Simulation summary

Compound & Space group & Case & Method & Result \\
\hline
AlAgSi2As4 & I-4, tetragonal & temperature: 600, bands: hse06, carriers: electrons, doping: 19 & r²SCAN's bands fitted to HSE06's (with spin-orbit coupling) & E_g used (HSE06+SOC) 1.37 eV \\
SnICl & P3m1, trigonal & - & DFT (r2SCAN) & modulus of rigidity 5 GPa; elastic modulus (E) 14 GPa \\